First-principles data

RPBE//r2SCAN+rVV10 predicts that the etch step (*N)SiCl3 + Cl2(g) → *NCl + SiCl4(g) (Cl2 breaking the last Si-N back bond; once the site has reacted with 2 HCl) on β-Si3N4(0001) surface with 6.0 Cl atoms and 6.0 NH groups per nm² (cell area 1.50 nm²) (remark: not checked against measurements; includes the strain of a crowded layer) has a ΔE_ads prior to reaction (< 0 when bound) of 0.11 eV, a relative energy of the separated products (separated reactants = 0) of -1.35 eV, a reaction energy from separated reactants to adsorbed products of -1.16 eV and a desorption energy of the gas-phase product of -0.19 eV.

optB88-vdW//rev-vdW-DF2 predicts that formation of cyclo[CCHCH2CHCHCHCHCH]* and O* from cyclo[C(O)CHCH2CHCHCHCHCH]* on the Rh(100) facet (remark: the same calculation in rev-vdW-DF2 missed its lab check) has an activation energy from the adsorbed reactant of 1.39 eV.

r2SCAN+rVV10 on rev-vdW-DF2 geometries gives an ordered monolayer of the carboxylic acid C13H26O2 (R-COOH → RCOO* + ½ H2, R = dodecyl) on bare WC(0001), ending in W (remark: not checked against measurements; a small difference, which magnifies errors; at one density or more, a carboxylate has bent over, and binds through its carbon too) an incremental reaction energy per added molecule (3.90 → 4.55 nm⁻², negative if exothermic) of -3.7 eV and an incremental reaction energy per added molecule (4.55 → 5.47 nm⁻², negative if exothermic) of -3.8 eV.

binary-encounter-Bethe (BEB) theory on G0W0 levels//ωB97X-D3(BJ) gives gaseous Ni(CO)2(NH3) (name: amminedicarbonylnickel) (remark: not checked against measurements) a maximum total ionisation cross section by electron impact of 14.6 Å² and an incident electron energy at maximum ionization cross section of 98 eV.

r2SCAN+rVV10 on r2SCAN geometries gives cleavage on the (110) plane of PbSe (Fm-3m) (with a stepped cut in a cell of 6.18 × 8.74 Å) (remark: not checked against measurements) an ideal work of separation to form two relaxed surfaces in the most favorable configuration found with r2SCAN of 0.948 J m-2.

r2SCAN molecular dynamics predicts that one impact of a neutral 25 eV Ar atom on Cl-saturated (2×1) dimer surface of Si(100), one Cl per dimer atom, after 3.4 nm⁻² of Cl→F exchange (polar angle 0°, aim 0.1 Å from highest Si, trajectory clearing F at 1.5 Å above the top by 0.58 Å and Si at the top by 0.10 Å, T_slab = 0 K, depth origin at the host's highest atom, positive downward) (remark: one trajectory, not a mean) has a potential energy gain after 1.2 fs of -0.02 eV, a potential energy gain after 7.1 fs of 0.12 eV, a potential energy gain after 13.1 fs of 1.74 eV, a potential energy gain after 19.7 fs of 8.21 eV, a potential energy gain after 21.3 fs of 8.72 eV and a potential energy gain after 30.3 fs of 2.61 eV.

binary-encounter-Bethe (BEB) theory on G0W0 levels//ωB97X-D3(BJ) predicts that gaseous tBuF (name: tert-butyl fluoride) (remark: this method missed its lab check) has a maximum total ionisation cross section by electron impact of 12.1 Å².

DFT-r2SCAN predicts that nickel substituting for calcium next to a calcium monovacancy in alpha-CaF2 (in the lowest-energy configuration along its migration path) (remark: a rival form or path lies close; an unsure charge correction; not checked against measurements) has a relaxation volume in charge state -2 with the Fermi level at the valence band maximum of 9.5 Å³ and a relaxation volume at charge -2, Fermi level at the bottom of the conduction band of -12.0 Å³.

DFT-r2SCAN predicts that silicon substituting for magnesium in MgZnO2 (Pmc21) (ordered phase of the alloy) has a Bader charge on Si for defect charge state q = +2 of 3.30 e.

PBEsol ΔSCF on r2SCAN+rVV10 geometries gives an In atom (in C2H6In; bonded to 2 C, and to 2 O of the surface) of the adsorbed product of the step O-H* + InMe3 → O-InMe2* + CH4 on surface-hydroxylated bixbyite-structured Y2O3(111) bearing 3.1 bridge-bonded OH per nm² (0.52 nm⁻² coverage) (remark: its lab check passed, but had no case like this; its calibration, in a metal, may not carry over; the product may have lower forms) an EB(In 3d5/2) (adsorbate-free surface E_vac = 0, calibrated to one experimental line) of 448.38 eV.

r2SCAN+rVV10 gives strontium- and germanium-codoped wurtzite GaN, with 12.5% and 12.5% of cation sites occupied, respectively (unstressed, disorder represented by a single Ga36Sr6Ge6N48 quasirandom cell) a Bader charge of N (average) of -1.67 e.

HSE06 on r2SCAN geometries predicts that a Ga atom (bonded to 4 O; 3.10 Å from the defect) at interstitial H (charge -1; as a hydroxyl; nearest metals Ga at 2.3 Å, Zn at 2.4 Å, Zn at 2.7 Å, In at 2.8 Å and Ga at 2.8 Å) in a-InGaZnO (In:Ga:Zn = 1:3:2) (remark: such values missed their lab check; a learned potential made the glass; metals trap two of the electrons, and in HSE06 such forms are almost never as stable as charge +1; includes a lasting rearrangement of the glass) has a NQCC C_Q for Ga-71 of 12.0 MHz.

r2SCAN-D4/SMD//B3LYP-D4 predicts that HF-induced Si–O bond scission in Si(CH3)(OH)2–OSiH3 (low-k OSG cluster model) in water (microsolvated by 4 extra waters, 1 mol/L etchant, associative route) (remark: this method missed its lab check) has a ΔG(separated reactants → reactant complex) at 25 °C of 11.4 kJ/mol, a ΔG of TS1 for Si-F bond formation at 25 °C with respect to the separate reactants of 59.4 kJ/mol, a relative free energy ΔG of the adduct IM1 at 25 °C (separated reactants taken as zero) of 48.4 kJ/mol, a Gibbs free energy of the second intermediate (adduct) relative to the separated reactants at 25 °C of 47.5 kJ/mol and a Gibbs free energy change from the separated reactants to the product complex at 25 °C of 5.6 kJ/mol.

DFT-r2SCAN gives a Zn atom (with a share of the trapped electrons; neighbours O at 1.94, 2.02 and 2.20 Å; nearest metal Ga at 2.60 Å; 1.49 Å from the defect) at an O vacancy (charge 0; the missing O was bonded to 1 Ga and 3 Zn; nearest metals Zn at 1.5 Å, Ga at 1.7 Å, Zn at 2.2 Å, Zn at 2.2 Å and Zn at 3.3 Å) in a-GaZnO (Ga:Zn = 1:2) (remark: such values missed their lab check; a learned potential made the glass) a ⁶⁷Zn quadrupolar coupling constant C_Q of 21.8 MHz and an EFG asymmetry parameter η of 0.65.

harmonic transition-state theory on r2SCAN+rVV10//rev-vdW-DF2 predicts that the reaction Me-amd* + HI* → HMe-amd* + I* on Cu(111) (HMe-amd: N,N'-dimethylacetamidine, Me-amd: N,N'-dimethylacetamidinate) (remark: the same calculation in rev-vdW-DF2 missed its lab check on barriers; no saddle, as the path falls straight to the products) has a log10 of the forward rate constant in s⁻¹ at 200 °C, per site at unit coverages of 12.5, a log10 of the forward rate constant in s⁻¹ at 300 °C, per site at unit coverages of 12.5, a log10 of the forward rate constant in s⁻¹ at 400 °C, per site at unit coverages of 12.5 and a lg(k_rev/s⁻¹) at 300 °C, site-normalised, unit coverages of -0.6.

r2SCAN+rVV10 predicts that the band of the antisymmetric C-H stretch of CH3 bonded to Si (6 modes per cell) at the reacting site before the step O-SiMe3* + ZnEt2 → O-ZnEt* + SiMe3Et (earlier: SiMe3(NMe2) binds at O-H and loses NMe2 as HNMe2) on α-cristobalite SiO2(101) with 4.9 single silanols per nm² (1.6 nm² cell) (remark: not checked against measurements) has a surface-normal component of the infrared intensity per cell of 16 km/mol.

r2SCAN+rVV10 predicts that the band of the O-H stretch of weakly hydrogen-bonded OH bonded to three La (one mode per cell) at the reacting site after the step O-H* + SiMe3(NMe2) → O-SiMe3* + HNMe2 on hydroxylated hexagonal La2O3(0001) surface with 10.0 OH/nm² (1.2 nm² surface cell) (remark: not checked against measurements; one of several forms of this termination; the product may have lower forms) has a surface-normal component of the infrared intensity per cell of 29 km/mol.

r2SCAN+rVV10//rev-vdW-DF2 gives O2* ⟶ 2 O* on NiAl(100) with Al termination (remark: not checked against measurements) a reaction energy E_rxn, non-interacting separate adsorbates of -4.73 eV.

DD-PBE0 on HSE06 geometries gives fluorine substituting for nitrogen next to indium substituting for gallium in GaN (charge +1, spin 1/2, about Cs symmetry, nucleus: Ga with 4 N at 1.93 to 1.99 Å, 5.23 Å from the atom with the most spin) (remark: this charge is never the stable one; the isotropic part lacks core polarization) a ⁶⁹Ga isotropic hyperfine coupling of 25.3 MHz and a b(⁶⁹Ga) (axial hf term, A∥ = a + 2b) of 1.59 MHz.

DFT-HSE06 gives B on Si's site next to F on O's site in Si2N2O (Cmc21) (charge -1, spin 1/2, about C1 symmetry, nucleus: N with 3 Si at 1.69 to 1.91 Å, 1.91 Å from the atom with the most spin) (remark: this charge is never the stable one) an isotropic hyperfine parameter A_iso of ¹⁴N of 78.6 MHz, a ¹⁴N anisotropic hyperfine constant b (A∥ = a + 2b) of 4.43 MHz, a quadrupolar coupling constant CQ for nitrogen-14 of -2.11 MHz, an EFG asymmetry parameter η of 0.19, a Voronoi spin population of the atom of 0.117 electrons and a s-orbital spin population in the atom's PAW sphere of 0.025 electrons.

BEEF-vdW on rescaled rev-vdW-DF2 geometries gives Mo/Si-terminated tetragonal MoSi2(110) with one Si atom 2.3 Å below the surface replaced by Ni (remark: the same calculation in rev-vdW-DF2 missed its lab check on pure metals) an E_sub (Ni replacing Si, vs. solid Si and FM solid Ni) of 1.52 eV and an E_segr from a like site at 4.5 Å depth to this site (negative if exothermic) of -0.22 eV.

ωB97M-V/C-PCM//B3LYP-D4 predicts that the aqueous reaction CH3C(O)OOH + Si(OH)3(Ge(SiH3)3) → CH3COOH + Si(OH)3(OGe(SiH3)3) (in pure water, 1 M undissociated molecules, continuum solvation only) (remark: checked against only a few measurements) has a Gibbs free energy of reaction at 25 °C of -440.1 kJ/mol.

DFT-HSE06 gives a chlorine interstitial in body-centered tetragonal NbO2 (I41/a) (remark: the guest may have taken a host atom's site; this charge state isn't settled) a minimum Cl–Nb interatomic distance in charge state +7 of 2.42 Å.

r2SCAN on r2SCAN+rVV10 geometries predicts that an O atom (in C3H5O2; bonded to C, and to Zr of the surface; one of 2 alike) of reacted EtCOOH (split into C3H5O2 (on Zr) and H (on O)) on clean m-ZrO2(-111) (0.75 nm⁻² coverage) (remark: other products may be lower) has an initial-state Bader charge of O (no core hole) of -1.25 e, a Q_Bader of O (final state, incl. core-hole charge) of -0.73 e, a core-hole-induced increase in the adsorbate's Bader electron count (overestimates CT) of 0.21 and a peak-to-peak variation of the initial-state oxygen 1s shift among like atoms of 0.20 eV.